loss of one H atom from adsorbed CHCOH to the Al/Ru-terminated RuAl(110) surface, leaving CCOH* and H* by harmonic transition-state theory on r2SCAN+rVV10//rev-vdW-DF2 (remark: the same calculation in rev-vdW-DF2 missed its lab check on barriers; the slab's lower magnetic state isn't used) → log10 of the forward rate constant in s⁻¹ (200 °C) 4.8, log10 of the forward rate constant in s⁻¹ (300 °C) 6.4, log10 of the forward rate constant in s⁻¹ (400 °C) 7.6, log10 of the backward rate constant in s⁻¹ (300 °C, per site at unit coverages) 6.2, log10 of the reaction probability per collision from the gas (300 °C) 0.0
H scission step BH2OC(CH3)(CHC(CH3)(O))* → BHOC(CH3)(CHC(CH3)(O))* + H* on the (100) facet of Rh by harmonic transition-state theory on RPBE//rev-vdW-DF2 (remark: a lower, chelated state may have been missed) → log10 of the forward rate constant in s⁻¹ (200 °C) 10.3, log10 of the forward rate constant in s⁻¹ (300 °C) 10.8, log10 of the forward rate constant in s⁻¹ (400 °C) 11.1
Ru(CH2CHCHCH2)(CO)3(ads) → Ru(CO)3(ads) + CH2CHCHCH2(ads) on Ru(0001) by harmonic transition-state theory on r2SCAN+rVV10//rev-vdW-DF2 (remark: the same calculation in rev-vdW-DF2 missed its lab check on barriers; a ligand is bound by another atom than usual) → log10 of the forward rate constant in s⁻¹ (200 °C) 9.3, log10 of the forward rate constant in s⁻¹ (300 °C) 10.0, log10 of the forward rate constant in s⁻¹ (400 °C) 10.5, log10 of the backward rate constant in s⁻¹ (300 °C, per site at unit coverages) 8.1
reaction Ir(hfac)(CO)2* → Ir(CO)2* + hfac* on Ir(211) precovered with 2.2 Si per nm², 1.82 nm² cell, hfac: hexafluoroacetylacetonate by harmonic transition-state theory on RPBE//rev-vdW-DF2 (remark: the barrier may be too high, as the path starts above the reactants' lowest state; the saddle has no imaginary mode on a rigid slab; may be too fast, as any rise to the separated fragments isn't counted) → log10 of the forward rate constant in s⁻¹ (200 °C) 0.6, log10 of the forward rate constant in s⁻¹ (300 °C) 2.6, log10 of the forward rate constant in s⁻¹ (400 °C) 4.0, log10 of the reaction probability per collision from the gas (300 °C) -10.0
reaction Mo((CH3)3CN)2(N(CH3)2)2* → Mo((CH3)3CN)2(CH3NCH2)(N(CH3)2)* + H* on Mo(321) precovered with 3.0 N(CH3)2 per nm², 1.67 nm² cell by harmonic transition-state theory on RPBE//rev-vdW-DF2 (remark: the program warned about an electronic state; an adsorbed state may be short-lived; may be too fast, as any rise to the separated fragments isn't counted; further bonds break past the saddle; the reactant is unbound in this method, so this means little) → log10 of the forward rate constant in s⁻¹ (200 °C) -67.1, log10 of the forward rate constant in s⁻¹ (300 °C) -54.3, log10 of the forward rate constant in s⁻¹ (400 °C) -45.4
the reaction SiH2I2* → SiHI2* + H* on Si-terminated CoSi2(111) precovered with 3.6 CO per nm², 1.12 nm² cell by harmonic transition-state theory on optB88-vdW//rev-vdW-DF2 (remark: the same calculation in rev-vdW-DF2 missed its lab check on clean surfaces' barriers) → log10 of the forward rate constant in s⁻¹ (200 °C) 5.4, log10 of the forward rate constant in s⁻¹ (300 °C) 6.6, log10 of the forward rate constant in s⁻¹ (400 °C) 7.5, log10 of the backward rate constant in s⁻¹ (300 °C, per site at unit coverages) 2.8, log10 of the reaction probability per collision from the gas (300 °C, if the layer doesn't block it) -4.1
reaction Si(CH3)2(N(C(CH3)(NCH(CH3)2))(CH(CH3)2))* → Si(CH3)(N(C(CH3)(NCH(CH3)2))(CH(CH3)2))* + CH3* on Co(0001) by harmonic transition-state theory on RPBE//rev-vdW-DF2 → log10 of the forward rate constant in s⁻¹ (200 °C) -1.7, log10 of the forward rate constant in s⁻¹ (300 °C) 0.7, log10 of the forward rate constant in s⁻¹ (400 °C) 2.4, log10 of the backward rate constant in s⁻¹ (300 °C, per site at unit coverages) -1.9
CH3CCH* → CH2CCH* + H* on Al/Cu-terminated θ-CuAl2(101) by harmonic transition-state theory on RPBE//rev-vdW-DF2 → log10 of the forward rate constant in s⁻¹ (200 °C) -3.6, log10 of the forward rate constant in s⁻¹ (300 °C) -0.7, log10 of the forward rate constant in s⁻¹ (400 °C) 1.3, log10 of the backward rate constant in s⁻¹ (300 °C, per site at unit coverages) 3.9, log10 of the reaction probability per collision from the gas (300 °C) -7.9
reaction SiH4* → SiH3* + H* on Si-terminated PtSi(011) (axes b < a < c) precovered with 3.8 CH3 per nm², 1.58 nm² cell by harmonic transition-state theory on r2SCAN+rVV10//rev-vdW-DF2 (remark: the same calculation in rev-vdW-DF2 missed its lab check on clean surfaces' barriers) → log10 of the forward rate constant in s⁻¹ (200 °C) 7.0, log10 of the forward rate constant in s⁻¹ (300 °C) 7.8, log10 of the forward rate constant in s⁻¹ (400 °C) 8.3, log10 of the backward rate constant in s⁻¹ (300 °C, per site at unit coverages) -4.2, log10 of the reaction probability per collision from the gas (300 °C, if the layer doesn't block it) -3.8
dissociation of NH2* into NH* and H* on the Si-terminated HfSi(210) surface (lattice parameters b < c < a) by harmonic transition-state theory on optB88-vdW//rev-vdW-DF2 (remark: the same calculation in rev-vdW-DF2 missed its lab check on barriers) → log10 of the forward rate constant in s⁻¹ (200 °C) 3.5, log10 of the forward rate constant in s⁻¹ (300 °C) 5.1, log10 of the forward rate constant in s⁻¹ (400 °C) 6.3, log10 of the backward rate constant in s⁻¹ (300 °C, per site at unit coverages) -0.2
reaction Ni(CH2CHCH2)2* → Ni(CH2CHCH2)* + CH2CHCH2* on the Ni/Si termination of NiSi(111) precovered by Cl at 5.2 per nm², 1.16 nm² cell by harmonic transition-state theory on r2SCAN+rVV10//rev-vdW-DF2 (remark: the same calculation in rev-vdW-DF2 missed its lab check on clean surfaces' barriers; the layer rearranges into a higher form than its reference, and a lower one may exist; the search may have missed a lower arrangement of the layer; may be too fast, as any rise to the separated fragments isn't counted) → log10 of the forward rate constant in s⁻¹ (200 °C) 11.4, log10 of the forward rate constant in s⁻¹ (300 °C) 11.7, log10 of the forward rate constant in s⁻¹ (400 °C) 11.9, log10 of the reaction probability per collision from the gas (300 °C, if the layer doesn't block it) 0.0
dissociation of adsorbed TaBr5 into TaBr4* and Br* on Si-terminated TaSi2(10-12) bearing 6.5 CH3 per nm², 1.53 nm² cell by harmonic transition-state theory on RPBE//rev-vdW-DF2 (remark: the surface itself rearranges; the saddle has no imaginary mode on a rigid slab; the layer rearranges into a higher form than its reference, and a lower one may exist; getting through the layer probably has a higher barrier; may be too fast, as any rise to the separated fragments isn't counted; the reactant is unbound in this method, so this means little) → log10 of the forward rate constant in s⁻¹ (200 °C) -17.5, log10 of the forward rate constant in s⁻¹ (300 °C) -12.6, log10 of the forward rate constant in s⁻¹ (400 °C) -9.2